DFT results

According to r2SCAN meta-GGA, epsilon-TiH2 [I4/mmm] has an electronic density of states near the Fermi level (within about 0.2 eV) of 0.354 states/eV per atom.
According to PBE+D3(BJ), ZrTiSe4 [P2/m] has an electronic density of states near the Fermi level (within about 0.2 eV) of 0.214 states/eV per atom.
At the PBE+D3(BJ) level, HfSnSe2Te2 [Pm] shows an electronic density of states near the Fermi level (within about 0.2 eV) of 0.259 states/eV per atom.
At the DFT (PBEsol) level, the (10-10) surface of Hf2TiC3 [P-3m1] (8.3 Å film) shows an electronic density of states near the Fermi level (within about 0.2 eV) of 0.543 states/eV per atom.